| Compound | Symmetry | System | Theory | Result | measured |
|---|---|---|---|---|---|
| Hf3TiSe8 | R-3m | - | r2SCAN+D3(BJ) | shear modulus (VRH average) 18.34 GPa; Hill-averaged Young's modulus 46.80 GPa; C11 123.5 GPa; C12 25.62 GPa; C13 9.20 GPa | - |
| Rb2Li2ZrS4 | P1 | - | MACE-MPA-0 (machine-learned potential) | shear modulus (VRH average) 7.79 GPa; Hill-averaged Young's modulus 20.05 GPa; maximum phonon frequency at Γ (simulation cell) 440.5 cm^-1; E − E(C222 order, 100% unlike pairs) 88.13 meV atom⁻¹; Poisson's ratio (Voigt–Reuss–Hill average) 0.288; longitudinal sound speed in the polycrystalline material 3.161 km/s | - |
| YRhZn4 | F-43m | - | MACE-MPA-0 (machine-learned potential) | shear modulus (VRH average) 65.54 GPa; Hill-averaged Young's modulus 168.4 GPa; C11 204.5 GPa; C12 93.29 GPa; C44 73.17 GPa; Poisson's ratio (Voigt–Reuss–Hill average) 0.285 | - |
| SrLiTeF | P4/nmm | - | PET-MAD-S 1.6+D3(BJ) (machine-learned potential) | shear modulus (VRH average) 28.76 GPa; Hill-averaged Young's modulus 71.02 GPa; C11 97.85 GPa; C12 15.87 GPa; C13 29.22 GPa; C33 61.70 GPa | - |
| C5H13Cl3N2Mg | P2_1 | - | SevenNet-0+D3(BJ) (machine-learned potential) | shear modulus (VRH average) 4.75 GPa; Hill-averaged Young's modulus 12.86 GPa; Poisson's ratio (Voigt–Reuss–Hill average) 0.354 | - |
| TiCo2Ga | Fm-3m | - | PET-OMat-S (machine-learned potential) | shear modulus (VRH average) 79.94 GPa; Hill-averaged Young's modulus 208.2 GPa; C11 241.3 GPa; C12 142.8 GPa; C44 110.6 GPa; Poisson's ratio (Voigt–Reuss–Hill average) 0.302 | - |
| InMgTiCl6 | P312 | in the InCdTiCl6 lattice | SevenNet-l3i5 (machine-learned potential) | shear modulus (VRH average) 6.42 GPa; Hill-averaged Young's modulus 16.49 GPa; C11 30.99 GPa; C12 12.80 GPa; C13 6.25 GPa; C33 13.90 GPa | - |
| Al | Pm-3n | - | EAM (force field) | shear modulus (VRH average) 50.11 GPa; Hill-averaged Young's modulus 130.2 GPa; C11 204.8 GPa; C12 59.66 GPa; C44 38.95 GPa; Poisson's ratio (Voigt–Reuss–Hill average) 0.299 | Al (Fm-3m): shear modulus = 26 GPa (bulk), Poisson's ratio = 0.33 (cast); Al (fcc, Fm-3m): Young's modulus = 70 GPa |
| Co3Cu5 | Pmm2 | - | EAM (force field) | shear modulus (VRH average) 53.71 GPa; Hill-averaged Young's modulus 142.5 GPa; Poisson's ratio (Voigt–Reuss–Hill average) 0.327; longitudinal sound speed in the polycrystalline material 4.868 km/s; transverse elastic wave velocity in the polycrystal 2.469 km/s; ΘD (elastic) 363.5 K | - |
| PtNiPb2O6 | R3 | - | PET-OMat-S (machine-learned potential) | shear modulus (VRH average) 37.32 GPa; Hill-averaged Young's modulus 99.65 GPa; C11 207.4 GPa; C12 109.0 GPa; C13 78.06 GPa; C33 87.76 GPa | - |
| Ir7Zn | Fm-3m | - | GFN1-xTB (tight binding) | shear modulus (VRH average) 109.0 GPa; Hill-averaged Young's modulus 275.2 GPa; C11 298.5 GPa; C12 140.6 GPa; C44 135.2 GPa; Poisson's ratio (Voigt–Reuss–Hill average) 0.263 | - |
| Cd5SSeTe3 | R3m | - | MACE-MPA-0 (machine-learned potential) | shear modulus (VRH average) 12.85 GPa; Hill-averaged Young's modulus 34.54 GPa; C11 58.15 GPa; C12 27.46 GPa; C13 23.63 GPa; C33 65.24 GPa | - |
| La2ZrN2Se2 | I4/mmm | - | PET-OMat-S+D3(BJ) (machine-learned potential) | shear modulus (VRH average) 60.71 GPa; Hill-averaged Young's modulus 152.8 GPa; C11 238.6 GPa; C12 98.21 GPa; C13 39.01 GPa; C33 157.7 GPa | - |
| HfMn2Al5 | I4/mmm | - | SevenNet-0 (machine-learned potential) | shear modulus (VRH average) 38.12 GPa; Hill-averaged Young's modulus 101.4 GPa; maximum phonon frequency at Γ (simulation cell) 334.1 cm^-1; Poisson's ratio (Voigt–Reuss–Hill average) 0.330; longitudinal sound speed in the polycrystalline material 5.091 km/s; transverse elastic wave velocity in the polycrystal 2.564 km/s | - |
| LiZrPd2 | P6_3/mmc | - | PET-OMAD-S (machine-learned potential) | shear modulus (VRH average) 42.02 GPa; Hill-averaged Young's modulus 112.9 GPa; C11 159.8 GPa; C12 84.81 GPa; C13 94.26 GPa; C33 232.4 GPa | - |
| full-Heusler TiFe2Si | - | in the TiFe2Ge lattice | DFT-LDA | shear modulus (VRH average) 141.8 GPa; Hill-averaged Young's modulus 350.5 GPa; C11 430.8 GPa; C12 116.2 GPa; C44 132.3 GPa | - |
| FeSiAl | I4mm | - | PET-OMat-S (machine-learned potential) | shear modulus (VRH average) 87.04 GPa; Hill-averaged Young's modulus 214.8 GPa; C11 194.0 GPa; C12 102.6 GPa; C13 102.4 GPa; C33 208.7 GPa | - |
| GaS | P-3m1 | - | r2SCAN+D3(BJ) | shear modulus (VRH average) 23.74 GPa; Hill-averaged Young's modulus 58.92 GPa; C11 123.1 GPa; C12 32.73 GPa; C13 11.05 GPa | - |
| Co8Pt | I4/mmm | - | MACE-MPA-0 (machine-learned potential) | shear modulus (VRH average) 110.8 GPa; Hill-averaged Young's modulus 282.4 GPa; C11 378.6 GPa; C12 93.95 GPa; C13 157.8 GPa; C33 306.6 GPa | - |
| C10H12N4O5Te | P1 | - | rVV10 | shear modulus (VRH average) 8.42 GPa; Hill-averaged Young's modulus 22.58 GPa; Poisson's ratio (Voigt–Reuss–Hill average) 0.340 | - |
| Pt2Ni3AgAl6 | Amm2 | - | PET-OMat-S (machine-learned potential) | shear modulus (VRH average) 42.28 GPa; Hill-averaged Young's modulus 116.0 GPa; Poisson's ratio (Voigt–Reuss–Hill average) 0.372; longitudinal sound speed in the polycrystalline material 4.949 km/s; transverse elastic wave velocity in the polycrystal 2.233 km/s; ΘD (elastic) 313.8 K | - |
| Mn2IrRh2PtAl2 | I-4 | - | SevenNet-l3i5 (machine-learned potential) | shear modulus (VRH average) 47.09 GPa; Hill-averaged Young's modulus 130.6 GPa; maximum phonon frequency at Γ (simulation cell) 318.3 cm^-1; E − E(P-4m2 order, 100% unlike pairs) 12.65 meV atom⁻¹; Poisson's ratio (Voigt–Reuss–Hill average) 0.386 | - |
| BiGaTeO6 | P312 | - | PET-OMAD-S+D3(BJ) (machine-learned potential) | shear modulus (VRH average) 62.28 GPa; Hill-averaged Young's modulus 163.1 GPa; C11 257.3 GPa; C12 123.1 GPa; C13 97.79 GPa; C33 169.1 GPa | - |
| CuPo | F-43m | - | PET-MAD-S 1.6 (machine-learned potential) | shear modulus (VRH average) 10.49 GPa; Hill-averaged Young's modulus 29.74 GPa; C11 69.69 GPa; C12 55.98 GPa; C44 13.95 GPa; Poisson's ratio (Voigt–Reuss–Hill average) 0.418 | - |